{"formula": "Mg8LaZn4", "sg": "I4/mmm", "case": "neutral Zn-on-La antisite, 52-atom cell, from the pure elements", "xc": "DFT-LDA", "remark": "doubtful: it includes the strain energy of another functional's geometry", "formation energy [eV]": 2.84}
{"formula": "triclinic Co8 Mo3 Sc1", "sg": "P-1", "case": "middle dopant pair", "xc": "DFT (PBEsol)", "remark": "doubtful: the cells may be in different spin or electronic states, so their differences needn't come from the stated change", "interaction energy of the pair (negative for attraction) [eV]": -0.652}
{"formula": "monoclinic Ag1 Au2 Ca2 In3 Y1", "sg": "Cm", "case": "Cd_Ca defect, site fraction 1/6", "xc": "PET-OMat-S (machine-learned potential)", "substitution energy [eV]": 1.45}
{"formula": "pyrite-type PdN2", "sg": "Pa-3", "case": "S_N defect, site fraction 1/32", "xc": "r2SCAN meta-GGA", "remark": "doubtful", "substitution energy [eV]": -0.27}
{"formula": "monoclinic F1 Fe1 O3 Se1", "sg": "P21/c", "case": "N_O defect (site 1 of 3), site fraction 1/24", "xc": "r²SCAN+rVV10", "remark": "not the ground state", "net spin moment of the cell [μB]": 39, "largest spin moment on one atom [μB]": 4.061}
{"formula": "orthorhombic Bi1 Cu1 Hf1 S4", "sg": "Imma", "case": "neutral V_Hf defect, supercell of 28 atoms", "xc": "DD-RSH-CAM", "remark": "doubtful: the moment doesn't fit the electron count, so bands are partly filled on this k-mesh", "computed widest gap near the Fermi level [eV]": 0.951, "computed gap between filled and empty levels [eV]": 0.000, "net spin moment of the cell [μB]": 2.5, "largest spin moment on one atom [μB]": 0.820}
{"formula": "Mg2TiO4", "sg": "P4122", "case": "Au substituting for Mg (4-fold site), 1 in 8", "xc": "mBJ", "net spin moment of the cell [μB]": 1, "largest spin moment on one atom [μB]": 0.530}
{"formula": "monoclinic Si (010)", "sg": "P21/m", "case": "H-terminated 7.7 Å slab", "xc": "N12-SX", "computed band gap [eV]": 2.80, "experiment": "bulk Si (crystalline, Fd-3m): band gap 1.1 eV"}
{"formula": "tetragonal Hg1 Na1 P1 S4", "sg": "I-4", "xc": "HSE06 hybrid DFT", "computed band gap [eV]": 3.35}
{"formula": "tetragonal Be1 Cd4 Se5", "sg": "I-4", "xc": "r2SCAN meta-GGA", "hole mass (harmonic mean over directions) [m_e]": 0.291, "shear modulus (Hill average) [GPa]": 20.10, "Young's modulus (Hill average) [GPa]": 53.92, "elastic constant C11 [GPa]": 77.92, "elastic constant C12 [GPa]": 42.29, "elastic constant C13 [GPa]": 48.65}
{"formula": "tetragonal As3 P1 Sb4 Sc8", "sg": "I4/mmm", "xc": "r²SCAN+SOC", "formation energy [eV per atom]": -1.31}
{"formula": "tetragonal Ag1 Cu1 F6 K2", "sg": "I4/mmm", "case": "neutral V_K defect, pure-element reservoirs, 30-atom supercell", "xc": "PET-MAD-S 1.6 (machine-learned potential)", "formation energy [eV]": 4.95}
{"formula": "tetragonal Al4 Ir2 Ni1 Ru1", "sg": "P4mm", "case": "neutral Ru_Ir defect (14-fold site), pure-element reservoirs, 32-atom supercell", "xc": "r2SCAN meta-GGA", "formation energy [eV]": 0.20}
{"formula": "monoclinic Co10 Ir3 Rh3", "sg": "C2", "xc": "r2SCAN meta-GGA", "formation energy [eV per atom]": 0.01}
{"formula": "triclinic Al1 Ga1 Mg1 S2 Se2", "sg": "P1", "xc": "DD-RSH-CAM", "computed band gap [eV]": 4.10}
{"formula": "orthorhombic Pt1 S1 Sn1", "sg": "Pca21", "case": "neutral V_Pt defect, pure-element reservoirs, 24-atom supercell", "xc": "PET-OMat-S (machine-learned potential)", "formation energy [eV]": 2.69}
{"formula": "orthorhombic B3 Ga1 Mo3", "sg": "Imm2", "xc": "r2SCAN meta-GGA", "mean distance from Ga to its 2 nearest neighbours [Å]": 2.419}
{"formula": "Ca4AuSnN2", "sg": "Amm2", "xc": "HSEsol", "computed band gap [eV]": 0.00}
{"formula": "2H-NbSe2", "sg": "P63/mmc", "case": "V substituting for Nb, 1 in 8", "xc": "r²SCAN+D3(BJ)", "density of states within about 0.4 eV of the Fermi level [states/eV per atom]": 0.347, "spin polarisation near the Fermi level [%]": -22.61, "net spin moment of the cell [μB]": 5.767, "largest spin moment on one atom [μB]": 1.597}
{"formula": "rhombohedral Al1 Bi2 Fe1 O6", "sg": "R-3", "case": "Co_Fe defect, site fraction 1/4", "xc": "DFT (PBEsol)", "remark": "not the ground state; doubtful", "computed widest gap near the Fermi level [eV]": 0.518}
{"formula": "cubic Al2 Tm1", "sg": "Fd-3m", "case": "Y_Tm defect, site fraction 1/8", "xc": "HISS", "remark": "doubtful: the cells may be in different spin or electronic states, so their differences needn't come from the stated change", "density of states within about 0.4 eV of the Fermi level [states/eV per atom]": 0.426, "spin polarisation near the Fermi level [%]": -1.27, "net spin moment of the cell [μB]": 12.03, "largest spin moment on one atom [μB]": 2.072}
{"formula": "cubic Al1 Co2 Ta1", "sg": "Fm-3m", "case": "Pb_Al defect, site fraction 1/8", "xc": "HSE06 hybrid DFT", "density of states within about 0.4 eV of the Fermi level [states/eV per atom]": 0.138, "spin polarisation near the Fermi level [%]": 75.97, "net spin moment of the cell [μB]": 17, "largest spin moment on one atom [μB]": 1.401}
{"formula": "tetragonal Ca1 F1 H2 Rb1", "sg": "P4/mmm", "case": "Cs_Rb defect, site fraction 1/6", "xc": "PET-OMat-S (machine-learned potential)", "substitution energy [eV]": -0.04}
{"formula": "tetragonal Be1 Cd1 Se2", "sg": "I-42d", "xc": "HSEsol", "computed band gap [eV]": 2.68}
{"formula": "rhombohedral Hf1 S6 Sn1 Zr1", "sg": "R3", "case": "ultrathin sheet, 3-layer", "xc": "HSE06+D3", "cleavage energy [J/m²]": 0.24}
{"formula": "orthorhombic F1 O1 Sc1", "sg": "Fddd", "xc": "HSE06 hybrid DFT", "computed widest gap near the Fermi level [eV]": 6.660, "computed gap between filled and empty levels [eV]": 6.660}
{"formula": "rhombohedral Ca3 Ga1 Ir2", "sg": "R-3c", "case": "Li_Ga defect, site fraction 1/4", "xc": "DFT (PBEsol)", "substitution energy [eV]": 1.70}
{"formula": "monoclinic Cd6 S5 Se1", "sg": "Cm", "xc": "Stillinger-Weber (force field)", "volume [Å³ per atom]": 25.3}
{"formula": "tetragonal As1 Ga4 N1 P2", "sg": "P-4m2", "case": "neutral Ga_As defect, supercell of 32 atoms", "xc": "PBEsol+D3", "remark": "doubtful: the moment doesn't fit the electron count, so bands are partly filled on this k-mesh", "net spin moment of the cell [μB]": 0.664, "largest spin moment on one atom [μB]": 0.072}
{"formula": "CsLiCu2Br4", "sg": "I222", "case": "(001) surface, 13.5 Å film", "xc": "PET-OMat-S+D3(BJ) (machine-learned potential)", "surface energy [J/m²]": 0.19}
{"formula": "chalcopyrite CuInSe2", "sg": "I-42d", "case": "Au substituting for Cu, 1 in 8", "xc": "DFT (PBEsol)", "substitution energy [eV]": 0.65}
{"formula": "La9InAl2", "sg": "P4/mmm", "case": "Y substituting for La (site 3 of 4), 1 in 18", "xc": "vdW-DF-cx", "density of states within about 0.4 eV of the Fermi level [states/eV per atom]": 1.249}